[GGA-PBEsol] Pa3Sb4 (I-43d): ΔE(f → empty bands) in the Hubbard-I limit = 1.8 eV
[GGA-PBEsol] Ti₆Bi₇PrO₂₄ (P1, triclinic): ΔE(f → empty bands) in the Hubbard-I limit = 5.0 eV
[GGA-PBEsol] CuHo₂KSe₄ (Cmcm, orthorhombic): ΔE(f → empty bands) in the Hubbard-I limit = 6.6 eV
[GGA-PBEsol] ZrGd₂O₅ (Cmcm, orthorhombic): ΔE(f → empty bands) in the Hubbard-I limit = 9.4 eV
[GGA-PBEsol] PrAsO₄ (I4₁/a, tetragonal): ΔE(f → empty bands) in the Hubbard-I limit = 5.4 eV
[GGA-PBEsol] orthorhombic ScPrO₃: ΔE(f → empty bands) in the Hubbard-I limit = 5.5 eV
[GGA-PBEsol] Eu3InO (Pm-3m): ΔE(f → empty bands) in the Hubbard-I limit = 0.7 eV